Calculated properties

We ran GGA-PBEsol on BaCaZn2Bi4 (space group Imma) and found that its formation energy per atom is -0.44 eV/atom.
When stannite Cu2MnSnS4 (space group I-42m) is calculated with WC (remark: doubtful: it includes the strain energy of another functional's geometry), the formation energy per atom is -0.41 eV/atom.
We ran HSE on C₆H₈Cl₂N₂Ni (space group #13) (remark: doubtful: it includes the strain energy of another functional's geometry) and found that its formation energy per atom is -0.29 eV/atom.
When Lu3InC (space group Pm-3m) is calculated with GGA-PBEsol, the formation energy per atom is -0.59 eV/atom.
When K₃Ag₂AuAs₂ (space group #1) is calculated with vdW-DF2 (remark: doubtful: it includes the strain energy of another functional's geometry), the formation energy per atom is -0.48 eV/atom.
When Y2Pd2O5 (space group P42/m) is calculated with GGA-PBEsol, the formation energy per atom is -2.26 eV/atom.
We ran LDA on Ti2Ru4Ni2B (space group I4/mmm) (remark: doubtful: it includes the strain energy of another functional's geometry) and found that its formation energy per atom is -0.40 eV/atom.
We ran PET-OMat-S (machine-learned potential) on Fe4CoNi3 (space group P4/mmm) and found that its formation energy per atom is -0.03 eV/atom.
When BeCdGeO₄ (space group #82) is calculated with r²SCAN+D3(BJ), the formation energy per atom is -2.06 eV/atom.
When Pt₇Sn (space group #225) is calculated with r²SCAN, the formation energy per atom is -0.19 eV/atom.
We ran PET-OMat-S (machine-learned potential) on HfCr4Ga3 (space group P4/mmm) and found that its formation energy per atom is 0.09 eV/atom.
When Zr₄Ag₃Pd₅Sn₄ (space group #215) is calculated with LDA (remark: doubtful: it includes the strain energy of another functional's geometry), the formation energy per atom is -0.53 eV/atom.
When C26H26Br2N2S3 (space group P-1) is calculated with OFR2 (remark: doubtful: it includes the strain energy of another functional's geometry), the formation energy per atom is -0.04 eV/atom.
When ZrCu₄Mg (space group #216) is calculated with SCAN (remark: doubtful: it includes the strain energy of another functional's geometry), the formation energy per atom is -0.21 eV/atom.
We ran GGA-PBEsol on Rb2Li2HfTe4 (space group C2/m) and found that its formation energy per atom is -0.99 eV/atom.
We ran PET-OMat-S (machine-learned potential) on H₄MnBi₃NS₆ (space group #146) and found that its formation energy per atom is -0.33 eV/atom.
We ran r²SCAN+SOC on ZnAlPSe (space group R3m) and found that its formation energy per atom is -0.79 eV/atom.
When PbAu₂SiS₄ (space group #23) is calculated with HSE, the formation energy per atom is -0.42 eV/atom.
We ran LDA on Ca₅PdAu₄ (space group #123) and found that its formation energy per atom is -0.78 eV/atom.
When Ru3GaC (space group Pm-3m) is calculated with r²SCAN, the formation energy per atom is 0.05 eV/atom.
When BaNi2Ga5 (space group Immm) is calculated with r²SCAN, the formation energy per atom is -0.46 eV/atom.
We ran SevenNet-l3i5 (machine-learned potential) on Hf3Ga5 (space group Pmmm) and found that its formation energy per atom is -0.43 eV/atom.
When Ta₈Nb₂Ni (space group #12) is calculated with PET-OMat-S (machine-learned potential), the formation energy per atom is -0.02 eV/atom.
We ran BEEF-vdW on Pd₃Cu₃Ga₂ (space group #47) and found that its formation energy per atom is -0.36 eV/atom.